Relaxed structures from a DFT study of Ga on Al's site near the interface of amorphous Al2O3 on amorphous InGa3Zn2O8

They can include metastable forms and reference structures, such as a clean host or a free molecule. Learned potentials proposed many of the starting structures, and made any amorphous part.

A periodic cell (Al103Ga61In20O316Zn40, charge +1, net moment 1 μB), relaxed in HSE06:
540
Lattice="11 11 0 -11 11 0 0 0 25.3497" pbc="T T T"
Ga -2.628 3.93 0.227
O -3.131 9.358 0.223
O 7.864 9.361 0.229
Ga -2.621 14.958 0.201
O 0.277 9.894 0.269
O 0.287 20.922 0.292
In 2.515 3.899 0.412
In 2.53 14.895 0.4
O -5.39 7.175 0.72
O 5.611 7.175 0.693
Zn -3.451 11.307 0.731
Zn 7.52 11.303 0.699
Zn -7.428 11.688 0.686
Zn 3.583 11.688 0.674
Ga -1.415 9.08 0.925
Ga -5.463 16.229 0.948
Ga 3.435 7.326 0.984
Ga 5.535 16.227 0.956
Ga 3.43 18.325 1
Ga -1.421 20.099 0.954
O -2.054 5.487 1.148
O 3.681 5.46 1.124
O -2.048 16.507 1.12
O 3.677 16.459 1.134
In -0.026 6.187 1.239
O 1.509 7.711 1.177
O -5.221 14.182 1.188
O 5.758 14.179 1.198
O 1.512 18.73 1.197
In -0.019 17.201 1.256
O -2.024 2.856 1.607
O -2.025 13.869 1.565
Zn -0.072 13.886 1.634
Zn -0.078 2.887 1.674
O -7.72 10.118 1.745
O 3.277 10.127 1.745
O 0.322 11.999 1.714
O -8.035 13.309 1.679
O 2.944 13.306 1.673
O 0.34 1.002 1.753
Zn -9.567 9.717 1.911
Zn 1.437 9.69 1.881
O -2.027 10.541 2.14
O 8.973 10.55 2.147
O -4.726 11.354 2.2
O 6.269 11.352 2.194
O 0.748 4.487 2.341
O -1.128 7.8 2.328
O -1.133 18.802 2.346
O 0.717 15.485 2.351
Ga -4.964 13.101 2.613
Ga 6.033 13.097 2.616
O 3.93 7.819 2.745
O -5.015 5.507 2.79
Zn -2.697 6.417 2.77
O -7.07 7.818 2.758
O -5.014 16.514 2.781
Zn -2.701 17.419 2.76
O -3.76 8.004 3.094
O 7.237 8.008 3.087
Ga -0.715 11.391 3.123
Ga 10.278 11.394 3.146
Zn -2.33 3.676 3.283
Ga -5.389 7.284 3.319
Ga 5.607 7.29 3.318
Zn -2.311 14.669 3.26
Ga -7.151 9.882 3.457
Ga 3.844 9.891 3.456
In -3.72 10.007 3.48
In 7.276 10.012 3.475
Ga -8.181 13.027 3.462
Ga 2.814 13.028 3.46
O 0.369 9.849 3.583
O 0.364 20.85 3.604
O 0.943 6.739 3.893
O 7.268 13.447 3.938
O -6.351 13.548 3.857
O -3.716 13.452 3.921
O 4.641 13.545 3.858
Zn -6.233 15.584 3.904
Zn 4.762 15.58 3.909
O 0.944 17.738 3.892
Ga -0.293 8.091 3.962
Ga -0.293 19.089 3.975
Ga 1.259 4.83 4.08
O -8.136 11.362 4.134
O 2.858 11.366 4.138
Ga 1.249 15.827 4.083
O -1.005 1.845 4.291
O -2.314 5.245 4.306
Zn 2.8 7.144 4.285
O -1.002 12.843 4.267
O -2.309 16.239 4.287
Zn 2.799 18.14 4.299
O -5.586 9.758 4.394
O 5.41 9.762 4.391
O 1.756 2.966 4.58
O 1.747 13.963 4.58
O 3.098 5.22 4.662
O 3.092 16.214 4.667
O -2.384 10.68 4.949
O 8.614 10.679 4.949
O -8.05 8.922 5.014
O 2.948 8.924 5.008
O -5.869 7.217 5.145
O 5.13 7.221 5.142
Zn -9.401 10.347 5.123
Zn 1.59 10.342 5.116
Ga -2.702 12.524 5.198
Ga 8.294 12.523 5.212
O -0.969 8.036 5.638
Ga -5.535 13.462 5.564
Ga 5.467 13.459 5.563
O -5.1 15.264 5.615
O 5.896 15.262 5.621
O -0.971 19.032 5.648
O 0.518 4.709 5.821
O 0.516 15.706 5.826
Zn -0.312 2.922 5.873
Zn -0.3 13.91 5.858
Ga -6.396 8.847 5.964
Ga 4.6 8.851 5.961
O -4.366 12.166 6.107
O 6.632 12.163 6.116
In -3.202 4.985 6.205
In -3.194 15.98 6.188
Zn 4.802 5.864 6.412
Zn 4.801 16.861 6.415
O -2.261 2.865 6.496
In 2.429 3.871 6.522
O -2.252 13.861 6.484
In 2.429 14.87 6.523
Zn -0.258 6.346 6.589
Zn -0.257 17.343 6.597
In -1.89 9.584 6.703
In 9.106 9.583 6.704
O 0.586 10.305 6.708
O -6.964 13.449 6.74
O 4.036 13.448 6.74
O 0.588 21.31 6.709
O -6.471 10.441 6.984
O 4.526 10.441 6.986
O -3.908 9.183 7.233
O 7.089 9.182 7.236
Ga -4.701 10.823 7.364
Ga 6.295 10.821 7.374
O 0.952 13.48 7.449
O 0.95 2.486 7.453
O -1.823 5.734 7.464
O 1.305 7.077 7.506
O -1.829 16.731 7.459
O 1.313 18.077 7.495
O 3.617 5.096 7.73
O -4.694 6.013 7.654
O 3.619 16.095 7.734
O -4.695 17.011 7.651
O -6.779 8.047 7.771
O 4.216 8.048 7.769
Ga 0.85 8.772 7.801
Zn -9.5 11.62 7.773
Zn 1.503 11.614 7.773
Ga 0.853 19.771 7.794
O -2.136 11.272 8.075
O 8.863 11.272 8.079
Ga -6.56 12.924 8.448
Ga 4.438 12.926 8.448
O -0.895 8.889 8.496
In -2.964 13.217 8.465
In 8.033 13.219 8.476
O -0.893 19.877 8.482
Zn 2.876 6.71 8.691
Ga -7.139 9.783 8.66
Ga 3.859 9.783 8.661
O -4.879 12.164 8.691
O 6.118 12.166 8.697
Zn 2.879 17.712 8.688
In -4.823 7.826 8.775
In 6.172 7.824 8.772
O -8.957 9.52 8.929
O 2.042 9.525 8.931
O -7.853 11.74 8.889
O 3.147 11.742 8.894
Ga -5.551 15.836 8.941
Ga 5.449 15.836 8.946
O -3.879 3.993 9.071
O -3.881 14.986 9.066
Ga 0.365 2.752 9.226
Zn -2.221 5.134 9.231
Ga 0.365 13.745 9.222
Zn -2.226 16.125 9.225
O -1.36 3.219 9.523
O -1.361 14.214 9.515
O -5.528 9.694 9.63
O 5.47 9.697 9.629
O -6.511 14.305 9.648
O 0.258 0.883 9.708
O 0.259 11.88 9.706
O 4.489 14.304 9.652
O 1.612 3.967 9.834
Ga -1.396 10.932 9.774
Ga 9.599 10.941 9.778
O 1.615 14.959 9.831
Ga -1.506 7.921 9.931
Ga -1.512 18.915 9.912
O -6.135 6.302 9.963
O 4.861 6.301 9.959
O -3.22 7.314 9.973
O -3.226 18.314 9.973
O -0.933 17.242 10.343
O -0.928 6.247 10.355
Zn -9.07 11.057 10.371
Zn 1.93 11.062 10.377
O 2.136 6.928 10.648
Zn -4.706 11.235 10.557
Zn 6.29 11.24 10.562
O -2.78 11.994 10.561
O 8.216 12.003 10.562
O 2.129 17.926 10.633
Ga 3.084 3.361 10.824
Ga 3.085 14.356 10.829
O -1.205 9.482 11.002
O -1.214 20.477 10.986
In 0.746 16.425 11.144
In 0.749 5.429 11.162
O -8.019 9.816 11.358
O 2.976 9.819 11.366
O -8.551 12.775 11.535
O 2.449 12.774 11.549
In -1.866 2.59 11.655
Zn -3.161 6.31 11.744
In -1.869 13.579 11.652
Zn -3.172 17.309 11.739
Ga 4.425 6.377 11.755
Ga 4.439 17.369 11.761
Ga 2.206 8.294 11.921
Ga 2.212 19.29 11.904
O -0.022 3.546 11.978
O 3.555 4.676 12.04
O -0.028 14.539 11.96
O 3.562 15.671 12.044
O -5.669 12.019 12.064
O 5.332 12.021 12.072
O -2.782 15.453 12.148
O -2.783 4.453 12.154
O -4.921 6.91 12.413
O 6.07 6.911 12.41
Zn -7.317 11.168 12.54
Zn 3.692 11.159 12.55
O -0.695 1.117 12.832
Ga 1.087 1.576 12.82
O -0.685 12.114 12.848
Ga 1.099 12.564 12.843
Ga -1.144 20.089 12.827
Ga -1.14 9.098 12.852
O 3.501 7.47 12.994
O -2.493 7.84 12.965
O 0.637 8.326 13.008
O 3.499 18.461 12.987
O -2.499 18.834 12.97
O 0.638 19.321 12.988
O 0.622 5.648 13.279
O 0.624 16.639 13.263
Ga -4.802 12.858 13.406
Ga 6.198 12.857 13.417
Ga -4.249 8.241 13.539
Ga 6.739 8.239 13.539
O -9.029 11.095 13.522
O 1.99 11.091 13.545
O -2.96 13.113 13.617
O 8.039 13.11 13.622
Al 0.062 4.057 13.691
O -4.999 14.665 13.678
O 6.006 14.666 13.685
Al 0.049 15.051 13.663
Al -3.165 4.083 13.837
Zn 4.132 4.156 13.769
O -4.412 10.035 13.787
O 6.575 10.031 13.789
Al -3.172 15.082 13.83
Zn 4.136 15.146 13.773
O 1.302 2.872 14.075
O 1.291 13.882 14.086
Al 0.717 7.051 14.28
Al 0.726 18.045 14.255
O -1.271 10.028 14.435
O 9.729 10.031 14.401
O -1.442 4.026 14.603
Ga -1.535 11.949 14.586
Ga 9.455 11.957 14.575
O -1.44 15.033 14.597
O -3.478 5.602 14.795
Al -7.241 7.496 14.828
Al 3.754 7.497 14.835
O -3.489 16.603 14.787
O 4.231 5.71 15.03
O 4.233 16.706 15.029
O -5.202 7.614 15.091
O 5.803 7.615 15.104
O -7.618 9.308 15.071
O 3.397 9.3 15.099
Al -8.979 10.483 15.143
O -5.46 12.36 15.114
O 5.539 12.355 15.124
Al 2.041 10.478 15.17
O 2.108 6.778 15.267
O -0.647 7.282 15.334
Al -4.49 10.848 15.315
Al 6.502 10.838 15.322
O 2.106 17.773 15.259
O -0.643 18.284 15.304
O 3.327 3.433 15.498
O 3.326 14.431 15.507
Al -5.092 5.788 15.625
Al -5.098 16.8 15.63
Al -2.207 6.493 15.741
Al -2.204 17.495 15.703
Al 1.477 2.517 15.844
O -0.431 1.903 15.886
Al 2.583 5.124 15.891
Al -1.015 8.997 15.935
O -2.904 11.388 15.915
O 8.1 11.363 15.909
O -0.43 12.911 15.895
Al 1.479 13.514 15.855
Al 2.593 16.123 15.886
Al -1.022 20 15.878
O 0.706 9.663 16.049
O -8.681 11.962 16.042
O 0.694 20.658 16.04
O 0.889 4.279 16.126
O -2.695 8.221 16.09
O 2.334 11.969 16.05
O -2.683 19.219 16.092
Al -6.164 13.708 16.151
Al 4.832 13.696 16.17
O 0.897 15.283 16.169
Al -1.115 3.567 16.396
Al -1.111 14.579 16.392
O -5.221 9.812 16.515
O 5.782 9.802 16.526
O -5.126 15.131 16.475
O 5.87 15.123 16.479
Al -4.369 8.215 16.725
Al 6.644 8.22 16.744
Al -6.891 9.38 16.699
Al 4.115 9.359 16.738
O -1.95 5.177 16.931
O -1.942 16.197 16.904
O -2.827 2.861 16.951
O 4.107 7.648 17.007
O -6.901 7.667 16.965
O -2.819 13.887 16.975
O -4.251 6.376 17.169
O -4.24 17.381 17.182
Al -3.605 15.44 17.347
Al -3.608 4.405 17.357
Al -2.93 12.222 17.481
Al 8.067 12.202 17.477
O 2.715 5.311 17.63
O -8.047 10.195 17.629
O 2.951 10.2 17.633
O -6.597 12.944 17.639
O 2.72 16.325 17.628
O 4.412 12.944 17.667
O 1.632 2.526 17.805
Al 1.2 9.621 17.782
O 1.644 13.513 17.816
Al 1.2 20.623 17.767
Al -8.23 12.03 17.904
Al 2.788 12.024 17.922
O -0.725 9.116 18.118
Al 2.97 18.001 18.126
O -0.707 20.096 18.142
O -0.603 3.461 18.218
Al 1.253 4.348 18.224
Al 2.951 6.984 18.155
O 1.488 7.959 18.235
O -0.574 14.446 18.217
Al 1.274 15.327 18.21
O 1.49 18.955 18.244
O -4.361 11.625 18.336
O 6.643 11.612 18.34
O -4.072 8.533 18.452
O 6.946 8.54 18.474
O -1.543 11.816 18.501
O 9.47 11.806 18.482
Al 0.025 1.806 18.552
O 0.203 5.741 18.567
O -10.014 11.191 18.604
O 0.98 11.191 18.619
Al 0.037 12.786 18.568
O 0.256 16.733 18.694
Al -3.658 6.829 18.918
Al -3.669 17.842 18.95
Al -0.168 18.435 18.895
Al -1.439 5.061 18.953
Al -0.16 7.437 18.951
Ga -1.464 15.995 19.049
O -3.398 4.775 19.076
O -1.918 6.866 19.08
O -3.457 15.785 19.087
Al 5.244 12.548 19.215
Al -5.773 12.564 19.181
O -1.912 17.895 19.173
Al -4.529 10.056 19.355
Al 6.482 10.063 19.412
Al -1.454 10.242 19.353
Al 9.572 10.252 19.353
O 4.817 9.359 19.646
O -7.502 11.95 19.645
O -6.173 9.349 19.663
O 3.511 11.925 19.665
O 3.605 17.823 19.736
O 3.551 6.814 19.785
O 1.94 4.255 20.031
O 1.994 15.211 20.003
O -4.93 6.435 20.092
O 6.044 6.447 20.11
O -4.962 13.898 20.138
O 6.053 13.915 20.141
O -2.963 10.063 20.226
O 8.081 10.092 20.236
O 0.553 1.879 20.268
O 0.559 12.888 20.291
Al -9.907 11.149 20.482
Al 1.065 11.133 20.5
Al -4.83 15.699 20.527
Al 6.26 15.698 20.517
Al -5.989 7.823 20.639
Al 4.992 7.842 20.643
O 2.19 9.736 20.599
O -8.751 9.77 20.615
O -5.232 11.447 20.61
O 5.829 11.466 20.631
O -1.131 4.71 20.677
O 0.275 7.493 20.673
Al -7.067 10.524 20.669
Al 3.866 10.461 20.675
Al 3.047 16.472 20.674
O 0.287 18.519 20.712
Al 3.002 5.488 20.783
O -0.486 10.319 20.79
O -1.164 15.595 20.84
O -0.424 21.253 20.776
Al 1.386 3.052 21.217
Al 1.462 14.027 21.214
O 4.429 4.591 21.369
O 4.425 15.611 21.375
Al 0.131 5.826 21.527
Al 1.819 8.138 21.53
Al -4.408 12.783 21.484
Al 6.669 12.823 21.488
O -4.672 8.547 21.642
O 6.35 8.616 21.585
Al 0.103 16.69 21.636
Al 1.896 19.272 21.599
O 1.811 17.353 21.672
O 1.889 6.244 21.916
O -7.306 8.154 21.917
O 3.681 8.21 21.887
Al -3.313 9.529 21.885
Al 7.706 9.592 21.898
O -3.726 4.875 22.036
O -2.72 13.251 21.982
O 8.345 13.35 21.975
O -3.777 15.842 22.036
Al -2.034 4.218 22.148
O 2.805 13.408 22.226
O -8.239 13.45 22.236
Al -2.206 15.011 22.154
O -9.902 11.396 22.277
O 1.094 11.373 22.294
O 0.497 3.98 22.39
O 0.696 15.063 22.415
O -6.997 10.93 22.491
O 4.01 10.919 22.479
Al -0.291 10.148 22.598
Al 4.221 14.387 22.646
Al -0.284 21.203 22.614
O -1.824 9.033 22.714
Al -6.804 14.396 22.66
O -1.803 20.082 22.73
O -1.129 6.021 22.775
O -5.319 13.446 22.845
O 5.716 13.467 22.845
O -3.847 11.045 22.85
O 7.2 11.11 22.858
O -0.997 17.13 22.873
O 0.897 8.803 23.036
Al -8.434 11.835 23.041
Al 2.575 11.803 23.041
O 0.922 19.849 23.057
O 5.083 6.399 23.403
Al -4.349 16.78 23.445
Al -4.344 5.753 23.452
O -5.925 6.35 23.454
Al -6.686 7.879 23.515
Al 4.292 7.918 23.484
Al 5.468 10.809 23.517
Al -2.53 12.243 23.47
Al 8.53 12.384 23.474
Al -1.674 7.458 23.554
Al -5.56 10.775 23.553
Al -1.66 18.52 23.592
O -1.678 3.757 23.944
O -0.994 11.439 23.864
O 10.033 11.494 23.878
O -1.674 14.79 23.886
O -3.345 7.099 24.045
Al 0.094 15.005 24.049
O -3.339 18.124 24.02
Al 0.088 3.974 24.064
O 5.468 9.147 24.136
O -5.546 9.123 24.173
O -6.903 14.484 24.417
O 4.097 14.483 24.405
O 2.964 8.024 24.638
O 2.954 18.994 24.636
O -8.85 11.57 24.692
O 2.149 11.568 24.695
O -4.302 4.573 24.839
Al 1.127 8.381 24.78
O -3.431 12.878 24.85
Al -5.251 13.576 24.768
Al 5.761 13.595 24.765
O -4.295 15.589 24.821
Al 1.129 19.415 24.814
O -5.846 11.854 24.909
O 5.167 11.865 24.895
O 7.577 12.91 24.876
O 0.966 5.159 25.007
O -0.661 7.701 24.991
O 0.531 13.603 25.031
O 0.974 16.161 25.028
O -0.659 18.753 25.033
O 0.563 2.608 25.08
Al -4.337 8.179 25.08
Al 6.654 8.195 25.059
Al 0.445 0.77 25.236
Al 0.434 11.755 25.206
